Crystal & System & Method & Remark & Energy (enthalpy) relative to AbA BcB stacking [meV per unit cell] & Interlayer spacing between the facing atomic planes [Å] \\
\hline
MoSSe/MoSSe bilayer whose lower layer has its S side up and upper layer its S side down (Se-Mo-S then S-Mo-Se from the bottom), stacked midway between AbA BcB and AbA CaC & under a vertical pressure of 2 GPa, sites lettered from the bottom, anions in capitals & rev-vdW-DF2 & not checked against measurements; sensitive to the choice of valence shells & 30.10 & 2.891 \\